Computed values

## W–N bond scission by H₃PO₄(aq) in the WO₂(OH)-NHWO₂OH cluster model of an oxidized W nitride surface, 3 further explicit waters, etchant at 1 mol/L, a path on which the metal first binds the new group
LC-ωPBE-D3(BJ)/SMD//B3LYP-D4 results
remark: this method missed its lab check; the vibrations don't confirm a saddle; the metal has fewer neighbors than in many solids, so may react far more easily than its film; the metal may hold too few waters; ωB97M-V's barriers on metals are below measured ones; forms with a further bridge, which can be much lower, were left out
largest free energy barrier at 25 °C measured from the reactants or any preceding minimum: 34.7 kJ/mol
log10(k_Eyring/s⁻¹) per bond at 25 °C with 1 mol/L etchant: 6.7